Simulation summary

compound; symmetry; case; experimental value; functional; result
orthorhombic perovskite lanthanum gallate; -; -; a = 3.875 Å (perovskite, on the paper's own axes); HSE06; "a-axis length 5.506 Å; cell length b 7.780 Å; lattice parameter c 5.505 Å"
Mg1 Pd14 Sb1; #123; Cd_Pd center (site 1 of 5), 1 of 28 replaced; -; vdW-DF-cx; N(E) within ~0.4 eV of EF 1.073 states/eV per atom
Y2ScAu; Imm2; (010) surface, 7.6 Å film; -; PBEsol; surface formation energy 1.08 J m-2
Mo3 Se3 Te5 V1; #156; Al_Mo center (site 2 of 3), 1 of 9 replaced; -; PBEsol+DMFT; "max. long-lived d moment (PM state) 0.832 μ_B; largest instantaneous d-electron local moment 2.008 μ_B"